Relaxed structures from a DFT study of Ga on Hf's site near the interface of amorphous HfO2 on amorphous In3GaZn2O8

They can include metastable forms and reference structures, such as a clean host or a free molecule. Learned potentials proposed many of the starting structures, and made any amorphous part.

A periodic cell (Ga11Hf39In30O160Zn20, charge -1), relaxed in r2SCAN:
260
Lattice="11 0 0 0 11 0 0 0 26.6804" pbc="T T T"
O 4.349 5.74 0.323
In 1.718 9.25 0.255
O 5.06 0.015 0.51
Ga 0.834 4.084 0.74
O 3.466 8.261 0.723
In 9.619 1.835 0.949
O 10.505 5.397 0.915
Zn 5.067 1.88 1.078
O 0.391 7.791 1.127
O 7.006 5.296 1.423
Zn 6.896 7.383 1.414
O 7.407 9.66 1.474
O 8.842 7.34 1.581
In 9.602 9.388 1.789
O 0.584 2.613 1.915
In 4.865 9.505 1.946
O 0.693 10.217 1.895
In 1.882 0.954 1.971
O 1.938 5.056 1.976
In 3.654 6.508 2.101
Zn 7.213 0.423 2.272
In 8.882 5.262 2.344
O 3.569 2.159 2.416
Ga 0.725 6.457 2.402
O 9.227 0.406 2.478
O 6.425 2.277 2.509
Zn 5.923 4.12 2.451
O 9.14 3.195 2.762
O 5.381 7.607 2.757
O 3.125 10.409 2.922
Zn 3.024 3.801 3.285
O 2.109 7.343 3.287
O 4.598 5.02 3.461
O 5.779 10.71 3.535
O 10.501 5.926 3.666
In 1.527 9.252 3.693
Zn 4.234 0.852 3.831
O 10.253 9.085 3.884
Zn 7.746 2.437 3.974
In 10.996 3.371 3.987
O 7.883 5.614 4.24
O 0.687 1.264 4.263
In 9.937 0.121 4.516
In 5.765 6.577 4.663
In 9.234 7.372 4.676
O 1.857 3.948 4.779
O 8 0.692 4.946
O 7.279 8.097 4.863
In 6.633 9.945 5.317
O 3.492 1.331 5.49
O 9.785 3.644 5.635
O 7.044 3.094 5.687
O 3.83 6.909 5.662
O 1.84 9.309 5.748
Ga 8.081 4.648 5.863
In 1.535 1.124 6.233
In 2.611 5.256 6.221
O 4.739 9.703 6.319
O 6.314 5.517 6.369
O 10.647 0.025 6.518
Ga 3.344 8.467 6.513
O 9.898 7.924 6.558
Ga 4.256 0.403 6.909
Zn 5.496 3.585 6.887
In 7.625 1.423 6.972
Zn 0.319 9.158 6.984
O 7.458 10.346 7.201
O 5.563 1.564 7.416
O 8.825 5.301 7.449
O 3.826 4.236 7.509
O 1.003 5.523 7.455
In 10.579 3.962 7.668
O 2.728 0.273 7.896
O 0.857 2.241 7.915
Ga 9.151 7.037 7.95
O 9.084 2.319 8.082
Zn 6.34 6.06 8.184
O 2.821 8.082 8.24
In 10.311 0.564 8.569
O 7.538 7.541 8.744
O 6.334 4.073 8.806
O 0.497 9.751 8.857
Zn 1.471 6.706 8.969
In 7.034 9.657 9.093
O 10.427 7.008 9.287
Zn 5.423 1.29 9.434
Zn 2.129 1.913 9.354
In 2.641 9.766 9.532
In 4.31 4.441 9.579
O 4.989 10.359 9.583
O 7.296 1.202 9.7
O 9.058 10.02 9.728
In 8.021 3.354 9.764
O 10.054 4.229 9.798
O 5.263 6.422 9.829
O 3.982 2.413 9.875
O 2.633 5.624 10.214
Ga 10.525 8.788 10.268
O 10.432 1.195 10.52
O 2.308 0.433 10.734
O 1.347 8.03 10.717
Ga 9.815 5.894 10.79
In 7.008 7.048 11.009
In 3.741 7.166 11.137
O 1.659 2.932 11.197
O 8.016 5.245 11.168
O 6.678 9.087 11.165
In 8.531 0.554 11.257
O 9.169 7.647 11.326
In 10.608 3.022 11.605
O 3.568 9.146 11.577
Ga 5.174 10.101 11.576
O 8.496 2.684 11.778
Zn 0.767 0.372 11.855
In 3.563 1.887 11.932
O 4.085 4.059 12.04
In 2.041 4.758 12.106
O 10.803 9.684 12.079
O 5.445 0.875 12.22
O 10.884 5.218 12.182
O 5.423 6.753 12.531
In 1.364 8.354 12.824
Zn 8.079 4.212 12.924
O 2.625 6.583 13.085
In 9.119 8.784 13.096
O 8.08 10.694 13.051
O 10.827 1.503 13.155
Ga 4.994 5.089 13.238
O 2.629 0.952 13.577
O 5.234 9.828 13.667
O 6.411 4.088 13.791
O 10.703 7.497 13.845
O 1.258 3.925 13.986
Zn 5.84 7.993 14.039
O 7.715 7.697 14.085
Hf 6.358 0.418 14.223
O 9.236 4.617 14.419
Hf 0.044 5.616 14.4
Zn 3.393 10.282 14.353
Zn 9.792 0.688 14.697
Hf 1.196 1.997 14.698
O 2.261 8.7 14.715
O 4.298 5.288 14.947
O 5.209 1.941 15.093
Ga 3.183 6.913 15.116
O 8.071 0.462 15.397
O 0.5 10.924 15.366
Zn 8.33 6.713 15.571
O 4.752 7.914 15.649
O 10.438 2.409 15.662
Hf 5.793 3.937 15.761
O 1.601 6.111 15.791
O 2.469 2.374 16.232
O 10.071 5.971 16.245
O 5.838 10.749 16.163
O 3.125 10.725 16.291
O 7.483 2.838 16.377
Hf 9.276 3.866 16.415
O 6.943 5.476 16.368
Hf 1.404 9.705 16.683
Hf 4.34 1.216 16.835
O 7.61 7.956 17.028
Hf 5.736 8.889 17.145
Hf 7.786 0.946 17.318
O 4.638 3.434 17.345
O 10.774 8.314 17.373
O 2.432 7.982 17.54
O 0.184 4.133 17.558
Hf 0.724 6.49 17.632
O 9.47 10.715 17.662
Hf 2.055 3.349 17.908
O 9.255 2.115 18.229
O 8.65 4.686 18.191
O 5.943 1.296 18.3
Hf 7.071 6.042 18.334
Hf 9.013 8.836 18.329
O 5.301 7.399 18.442
O 4.492 9.904 18.532
O 7.207 10.035 18.499
O 1.289 10.707 18.472
O 3.371 1.889 18.674
O 2.198 5.218 18.738
O 0.906 2.179 19.123
Hf 10.494 0.587 19.213
O 5.992 4.822 19.337
Hf 3.537 8.165 19.321
Hf 5.24 3.008 19.431
Hf 10.074 3.71 19.409
O 10.687 5.883 19.504
O 8.34 7.208 19.482
O 1.429 7.732 19.85
O 9.999 9.51 19.994
Hf 5.914 10.699 20.024
Hf 2.507 0.68 20.079
O 6.831 2.456 20.5
O 4.528 1.052 20.724
O 9.829 1.964 20.69
O 8.722 4.511 20.72
Hf 1.515 5.795 20.651
O 3.607 6.606 20.659
O 2.726 9.718 20.736
O 0.638 0.205 21.002
O 5.135 9.09 20.972
O 4.278 3.703 21.125
O 0.478 4.005 21.054
Hf 9.296 6.357 21.121
Hf 0.684 9.099 21.213
O 7.376 10.699 21.361
O 2.3 1.935 21.712
O 0.069 6.97 21.939
Hf 7.494 3.499 21.983
Hf 0.313 2.158 22.064
O 8.031 7.624 22.09
Hf 4.387 5.51 22.189
O 6.403 5.217 22.367
O 2.259 5.643 22.547
Hf 4.148 2.161 22.635
Hf 3.908 9.146 22.578
Hf 8.19 9.542 22.653
O 1.952 8.576 22.834
O 10.202 9.415 22.804
O 4.179 0.047 23.118
O 8.838 5.361 23.084
O 6.189 2.373 23.25
O 8.896 2.613 23.274
O 4.79 7.369 23.284
O 4.036 4.065 23.613
O 0.599 0.673 23.727
O 0.432 3.252 23.814
Hf 7.249 6.597 23.788
Hf 1.338 6.875 23.819
O 7.247 8.662 24.26
O 8.601 10.927 24.258
Hf 9.724 4.208 24.531
O 3.208 1.854 24.557
Hf 7.518 1.718 24.672
Hf 10.494 10.257 24.691
O 6.124 0.203 24.919
O 10.924 5.908 24.912
O 3.741 9.209 24.864
O 5.756 5.793 24.994
O 2.793 6.307 25.063
O 0.567 8.507 25.244
Hf 4.118 0.131 25.252
Hf 1.169 1.9 25.261
O 8.05 3.516 25.495
O 8.391 6.289 25.489
Hf 3.859 4.316 25.581
Hf 4.48 7.382 25.576
Hf 7.268 9.899 26.071
O 10.835 0.575 26.203
O 10.599 3.13 26.201
O 9.275 9.156 26.219
O 5.294 3.147 26.344
O 2.17 3.513 26.283
Zn 6.758 4.692 26.297
Hf 10.02 7.115 26.35
O 2.377 0.315 26.506
O 7.92 0.97 26.643
O 6.029 8.296 26.564

A periodic cell (Ga11Hf39In30O160Zn20, net moment 1 μB), relaxed in r2SCAN:
260
Lattice="11 0 0 0 11 0 0 0 26.6804" pbc="T T T"
O 4.35 5.75 0.327
In 1.722 9.255 0.268
O 5.079 0.009 0.506
Ga 0.833 4.09 0.742
O 3.475 8.267 0.722
O 10.502 5.399 0.912
In 9.625 1.837 0.954
Zn 5.082 1.874 1.083
O 0.398 7.792 1.129
O 7.01 5.295 1.422
Zn 6.9 7.381 1.417
O 7.412 9.673 1.481
O 8.846 7.346 1.579
In 9.607 9.392 1.798
O 0.585 2.613 1.91
O 0.694 10.221 1.9
In 1.883 0.957 1.976
O 1.94 5.062 1.973
In 4.869 9.509 1.955
In 3.656 6.512 2.11
Zn 7.221 0.417 2.314
In 8.884 5.267 2.346
O 3.576 2.157 2.411
Ga 0.729 6.461 2.409
O 9.232 0.411 2.484
O 6.433 2.274 2.513
Zn 5.928 4.118 2.455
O 9.145 3.2 2.76
O 5.387 7.609 2.757
O 3.126 10.41 2.92
Zn 3.027 3.801 3.275
O 2.112 7.348 3.292
O 4.6 5.021 3.46
O 5.775 10.707 3.55
O 10.503 5.93 3.669
In 1.529 9.258 3.701
Zn 4.231 0.855 3.833
O 10.257 9.086 3.89
Zn 7.758 2.442 3.975
In 10.991 3.37 3.988
O 7.884 5.617 4.24
O 0.685 1.266 4.269
In 9.939 0.121 4.526
In 5.767 6.579 4.663
In 9.239 7.374 4.686
O 1.852 3.946 4.763
O 7.998 0.688 4.947
O 7.282 8.096 4.872
In 6.634 9.941 5.33
O 3.48 1.331 5.488
O 9.775 3.633 5.638
O 7.042 3.093 5.68
O 3.827 6.91 5.661
O 1.841 9.316 5.756
Ga 8.079 4.65 5.86
In 1.528 1.135 6.244
In 2.595 5.26 6.198
O 4.739 9.702 6.329
O 6.311 5.516 6.367
O 10.645 0.03 6.529
Ga 3.345 8.466 6.513
O 9.898 7.934 6.569
Zn 5.489 3.584 6.845
Ga 4.248 0.404 6.899
In 7.62 1.426 6.968
Zn 0.321 9.167 6.991
O 7.461 10.349 7.213
O 5.557 1.563 7.412
O 8.819 5.305 7.448
O 0.981 5.518 7.427
O 3.81 4.205 7.46
In 10.562 3.957 7.672
O 2.733 0.288 7.911
O 0.841 2.238 7.936
Ga 9.152 7.038 7.955
O 9.069 2.314 8.097
Zn 6.361 6.061 8.182
O 2.818 8.086 8.241
In 10.297 0.565 8.58
O 6.329 4.076 8.787
O 7.539 7.537 8.759
Zn 1.458 6.701 8.934
O 0.493 9.761 8.871
In 7.032 9.64 9.095
O 10.422 6.992 9.297
Zn 5.396 1.284 9.416
Zn 2.128 1.917 9.366
In 4.307 4.452 9.509
In 2.642 9.768 9.537
O 4.992 10.351 9.599
O 7.27 1.207 9.709
O 9.055 10.008 9.746
In 7.988 3.343 9.78
O 10.013 4.218 9.811
O 5.256 6.427 9.826
O 3.986 2.44 9.899
O 2.624 5.58 10.131
Ga 10.536 8.77 10.268
O 10.389 1.179 10.549
O 2.324 0.437 10.747
O 1.361 8.02 10.697
Ga 9.777 5.878 10.8
In 6.969 7.045 11.042
In 3.696 7.157 11.093
O 1.608 2.888 11.198
O 7.98 5.239 11.2
O 6.704 9.111 11.198
In 8.476 0.529 11.257
O 9.16 7.632 11.323
In 10.552 3.012 11.62
O 3.57 9.144 11.599
Ga 5.17 10.099 11.581
Zn 0.746 0.345 11.804
O 8.443 2.669 11.819
In 3.586 1.912 11.941
In 1.988 4.74 12.02
O 10.843 9.643 12.115
O 5.469 0.881 12.237
O 4.014 4.046 12.169
O 10.836 5.18 12.199
O 5.378 6.789 12.546
In 1.387 8.261 12.836
Zn 7.956 4.198 12.949
O 2.623 6.518 12.925
In 9.137 8.745 13.086
O 8.172 10.714 13.116
O 10.828 1.485 13.165
Ga 4.784 5.218 13.351
O 2.675 0.928 13.587
O 5.252 9.853 13.689
O 6.297 4.245 13.848
O 10.7 7.428 13.85
O 1.239 3.862 13.979
Zn 5.805 7.999 14.042
O 7.696 7.719 14.085
Hf 6.343 0.461 14.233
O 9.249 4.445 14.429
Hf 0.03 5.54 14.409
Zn 3.422 10.22 14.366
Zn 9.722 0.607 14.542
Hf 1.264 1.933 14.631
O 2.233 8.681 14.764
O 5.192 1.986 15.107
O 4.262 5.444 15.132
O 8.054 0.55 15.41
O 0.452 10.997 15.406
O 10.335 2.455 15.585
Zn 8.321 6.8 15.585
Ga 3.168 7.065 15.621
O 4.808 8.038 15.708
Hf 5.745 3.991 15.794
O 1.543 6.052 15.807
O 2.418 2.345 16.227
O 9.995 5.97 16.233
O 5.844 10.801 16.183
O 3.108 10.728 16.283
O 7.045 5.448 16.393
O 7.392 2.865 16.456
Hf 9.142 3.942 16.504
Hf 1.375 9.728 16.666
Hf 4.322 1.228 16.843
O 7.625 7.987 17.056
Hf 5.777 8.969 17.199
Hf 7.767 0.971 17.328
O 4.535 3.464 17.353
O 2.512 7.877 17.405
O 10.793 8.32 17.374
O 0.164 4.144 17.529
Hf 0.673 6.448 17.634
O 9.464 10.735 17.668
Hf 2.074 3.363 17.889
O 9.308 2.168 18.127
O 5.919 1.315 18.311
O 8.646 4.731 18.276
Hf 9.036 8.857 18.348
Hf 7.063 6.093 18.356
O 5.317 7.425 18.451
O 4.484 9.936 18.54
O 7.219 10.073 18.529
O 1.302 10.694 18.464
O 3.36 1.886 18.677
O 2.181 5.228 18.723
O 0.915 2.191 19.098
Hf 10.518 0.604 19.198
O 5.979 4.834 19.299
Hf 5.224 3.025 19.439
Hf 10.109 3.726 19.426
Hf 3.575 8.179 19.363
O 10.694 5.888 19.508
O 8.349 7.232 19.501
O 1.469 7.754 19.785
O 10.019 9.527 19.993
Hf 2.512 0.696 20.098
Hf 5.909 10.729 20.051
O 6.835 2.473 20.48
O 9.833 1.97 20.647
Hf 1.531 5.812 20.648
O 4.523 1.074 20.736
O 3.624 6.609 20.659
O 2.724 9.733 20.743
O 8.759 4.505 20.754
O 5.107 9.084 20.939
O 0.638 0.218 20.993
O 0.505 4.007 21.046
O 4.282 3.719 21.132
Hf 9.299 6.365 21.146
Hf 0.699 9.106 21.207
O 7.35 10.704 21.395
O 2.294 1.946 21.724
O 0.093 6.994 21.901
Hf 7.493 3.503 21.982
Hf 0.302 2.159 22.076
O 8.032 7.634 22.095
Hf 4.397 5.521 22.217
O 6.415 5.225 22.365
O 2.263 5.659 22.543
Hf 3.911 9.154 22.597
Hf 4.148 2.173 22.652
Hf 8.203 9.547 22.667
O 1.963 8.582 22.829
O 10.22 9.419 22.798
O 4.186 0.055 23.117
O 8.855 5.39 23.092
O 6.195 2.375 23.239
O 8.919 2.619 23.247
O 4.806 7.381 23.279
O 4.041 4.073 23.623
O 0.6 0.686 23.722
O 0.446 3.263 23.809
Hf 7.257 6.608 23.803
Hf 1.349 6.885 23.833
O 7.266 8.671 24.267
O 8.621 10.935 24.251
Hf 9.736 4.214 24.53
O 3.217 1.859 24.563
Hf 7.533 1.714 24.663
Hf 10.508 10.261 24.697
O 6.136 0.209 24.914
O 10.929 5.918 24.91
O 3.756 9.213 24.858
O 5.757 5.798 24.995
O 2.803 6.318 25.058
O 0.582 8.514 25.244
Hf 4.129 0.136 25.26
Hf 1.177 1.906 25.266
O 8.046 3.525 25.46
O 8.393 6.293 25.499
Hf 3.866 4.321 25.597
Hf 4.489 7.391 25.592
Hf 7.276 9.913 26.085
O 10.85 0.578 26.203
O 10.598 3.132 26.194
O 9.284 9.165 26.221
O 2.17 3.521 26.282
Zn 6.768 4.692 26.297
O 5.297 3.153 26.355
Hf 10.023 7.121 26.358
O 2.388 0.317 26.506
O 7.935 0.981 26.627
O 6.043 8.299 26.564

A periodic cell (Ga11Hf39In30O160Zn20, charge -1), relaxed in r2SCAN:
260
Lattice="11 0 0 0 11 0 0 0 26.6804" pbc="T T T"
O 4.358 5.739 0.32
In 1.729 9.246 0.257
O 5.071 0.013 0.507
Ga 0.842 4.08 0.739
O 3.48 8.259 0.716
In 9.63 1.831 0.947
O 10.512 5.392 0.911
Zn 5.077 1.876 1.082
O 0.406 7.784 1.123
O 7.014 5.292 1.419
Zn 6.905 7.378 1.411
O 7.417 9.661 1.472
O 8.852 7.338 1.571
In 9.61 9.387 1.789
O 0.591 2.607 1.91
In 4.872 9.504 1.945
O 0.697 10.214 1.891
In 1.888 0.95 1.969
O 1.946 5.055 1.971
In 3.66 6.505 2.098
Zn 7.221 0.418 2.284
In 8.889 5.263 2.341
O 3.576 2.153 2.415
Ga 0.733 6.453 2.403
O 9.234 0.406 2.48
O 6.439 2.276 2.503
Zn 5.934 4.118 2.456
O 9.148 3.195 2.755
O 5.389 7.605 2.75
O 3.128 10.403 2.917
Zn 3.03 3.796 3.282
O 2.117 7.343 3.284
O 4.602 5.019 3.456
O 5.78 10.707 3.534
O 10.504 5.93 3.664
In 1.527 9.252 3.692
Zn 4.231 0.844 3.836
O 10.254 9.083 3.881
Zn 7.758 2.436 3.973
In 10.993 3.364 3.988
O 7.882 5.617 4.232
O 0.685 1.262 4.265
In 9.936 0.117 4.523
In 5.762 6.582 4.661
In 9.235 7.371 4.681
O 1.852 3.95 4.764
O 7.997 0.69 4.946
O 7.279 8.099 4.86
In 6.631 9.945 5.322
O 3.481 1.332 5.486
O 9.772 3.636 5.63
O 7.036 3.094 5.674
O 3.824 6.914 5.656
O 1.831 9.311 5.744
Ga 8.073 4.649 5.855
In 1.525 1.138 6.243
In 2.592 5.265 6.206
O 4.731 9.708 6.311
O 6.308 5.518 6.362
O 10.639 0.035 6.524
Ga 3.338 8.472 6.507
O 9.889 7.942 6.559
Ga 4.244 0.406 6.907
Zn 5.485 3.586 6.854
In 7.609 1.428 6.974
Zn 0.315 9.172 6.989
O 7.446 10.351 7.208
O 5.548 1.57 7.415
O 8.818 5.316 7.433
O 0.97 5.535 7.42
O 3.808 4.216 7.466
In 10.557 3.967 7.673
O 2.717 0.283 7.896
O 0.84 2.25 7.925
Ga 9.137 7.051 7.946
O 9.065 2.322 8.084
Zn 6.351 6.062 8.182
O 2.806 8.098 8.229
In 10.289 0.572 8.581
O 7.524 7.547 8.74
O 6.324 4.078 8.78
Zn 1.443 6.72 8.935
O 0.476 9.767 8.861
In 7.016 9.649 9.095
O 10.404 7.006 9.289
Zn 5.39 1.294 9.435
Zn 2.106 1.932 9.375
In 4.303 4.451 9.527
In 2.62 9.776 9.537
O 4.971 10.365 9.581
O 7.268 1.221 9.701
O 9.039 10.02 9.739
In 7.988 3.354 9.776
O 10.01 4.227 9.802
O 5.252 6.424 9.824
O 3.97 2.441 9.9
O 2.617 5.598 10.111
Ga 10.519 8.785 10.275
O 10.385 1.196 10.54
O 2.302 0.446 10.738
O 1.345 8.033 10.683
Ga 9.767 5.895 10.788
In 6.963 7.052 11.049
In 3.697 7.162 11.089
O 1.595 2.912 11.18
O 7.971 5.25 11.17
O 6.655 9.099 11.167
In 8.483 0.553 11.259
O 9.146 7.649 11.33
In 10.547 3.019 11.634
O 3.545 9.152 11.58
Ga 5.146 10.108 11.578
Zn 0.751 0.367 11.845
O 8.437 2.691 11.815
In 3.556 1.92 11.958
In 1.975 4.765 12
O 4.007 4.068 12.131
O 10.832 9.658 12.095
O 5.438 0.883 12.222
O 10.827 5.207 12.18
O 5.371 6.793 12.544
In 1.404 8.305 12.831
Zn 7.961 4.236 12.94
O 2.608 6.54 12.902
In 9.134 8.781 13.102
O 8.075 10.69 13.06
O 10.816 1.487 13.162
Ga 4.779 5.214 13.341
O 2.619 0.953 13.586
O 5.219 9.849 13.678
O 6.288 4.236 13.817
O 10.715 7.488 13.85
O 1.236 3.92 13.952
Zn 5.812 8.008 14.039
O 7.702 7.72 14.083
Hf 6.359 0.426 14.217
O 9.196 4.616 14.411
Hf 0.031 5.601 14.387
Zn 3.385 10.282 14.357
Zn 9.793 0.694 14.69
Hf 1.194 2.03 14.676
O 2.278 8.672 14.763
O 5.22 1.964 15.091
O 4.253 5.419 15.114
O 8.078 0.481 15.397
O 0.493 10.911 15.375
Zn 8.312 6.708 15.546
Ga 3.198 7.057 15.617
O 10.44 2.417 15.662
O 4.846 8.01 15.717
Hf 5.777 3.976 15.773
O 1.56 6.066 15.794
O 2.472 2.367 16.215
O 10.046 5.957 16.243
O 5.864 10.778 16.179
O 3.134 10.725 16.301
O 7.467 2.854 16.386
Hf 9.265 3.868 16.409
O 6.959 5.486 16.392
Hf 1.396 9.714 16.649
Hf 4.352 1.222 16.825
O 7.667 7.964 17.042
Hf 5.823 8.941 17.197
Hf 7.798 0.955 17.317
O 4.606 3.444 17.356
O 2.558 7.846 17.415
O 10.832 8.296 17.377
O 0.194 4.136 17.56
Hf 0.693 6.421 17.623
O 9.502 10.709 17.646
Hf 2.081 3.335 17.895
O 9.265 2.108 18.23
O 8.67 4.679 18.201
O 5.952 1.304 18.3
Hf 7.104 6.044 18.348
Hf 9.068 8.832 18.321
O 5.351 7.408 18.459
O 7.254 10.061 18.525
O 1.317 10.675 18.471
O 4.522 9.91 18.552
O 3.382 1.873 18.67
O 2.213 5.199 18.729
O 0.921 2.162 19.104
Hf 10.518 0.581 19.205
O 6.016 4.814 19.334
Hf 3.6 8.153 19.332
Hf 5.248 3.008 19.429
Hf 10.093 3.699 19.408
O 10.705 5.873 19.509
O 8.38 7.211 19.488
O 1.484 7.733 19.784
O 10.032 9.507 19.991
Hf 5.942 10.722 20.043
Hf 2.528 0.665 20.075
O 6.841 2.437 20.495
Hf 1.543 5.791 20.635
O 4.541 1.054 20.728
O 9.853 1.953 20.687
O 8.744 4.501 20.724
O 3.644 6.602 20.657
O 2.754 9.706 20.736
O 0.664 0.195 20.997
O 0.509 3.998 21.043
O 5.157 9.087 20.965
O 4.295 3.703 21.126
Hf 9.318 6.35 21.127
Hf 0.719 9.087 21.192
O 7.389 10.704 21.388
O 2.318 1.93 21.705
O 0.106 6.98 21.905
Hf 7.509 3.485 21.975
Hf 0.336 2.151 22.062
O 8.048 7.616 22.088
Hf 4.411 5.503 22.199
O 6.426 5.206 22.37
O 2.278 5.643 22.535
Hf 4.161 2.158 22.637
Hf 3.931 9.143 22.58
Hf 8.219 9.531 22.655
O 1.977 8.57 22.825
O 10.232 9.408 22.797
O 4.196 0.045 23.116
O 8.868 5.366 23.081
O 6.203 2.365 23.246
O 8.911 2.61 23.267
O 4.815 7.365 23.28
O 4.051 4.061 23.615
O 0.619 0.671 23.722
O 0.447 3.249 23.809
Hf 7.271 6.59 23.79
Hf 1.359 6.872 23.813
O 7.278 8.653 24.261
O 8.624 10.919 24.254
Hf 9.738 4.205 24.53
O 3.223 1.85 24.557
Hf 7.537 1.708 24.665
Hf 10.518 10.252 24.685
O 6.142 0.193 24.916
O 10.943 5.907 24.905
O 3.763 9.204 24.857
O 5.773 5.788 24.993
O 2.812 6.304 25.051
O 0.589 8.503 25.238
Hf 4.134 0.127 25.253
Hf 1.183 1.898 25.261
O 8.06 3.509 25.485
O 8.411 6.273 25.487
Hf 3.871 4.311 25.584
Hf 4.498 7.378 25.575
Hf 7.289 9.895 26.07
O 10.85 0.573 26.197
O 10.611 3.127 26.196
O 9.295 9.152 26.217
O 5.304 3.143 26.347
O 2.181 3.51 26.282
Zn 6.771 4.681 26.296
Hf 10.037 7.111 26.348
O 2.39 0.309 26.502
O 7.938 0.964 26.634
O 6.047 8.292 26.558
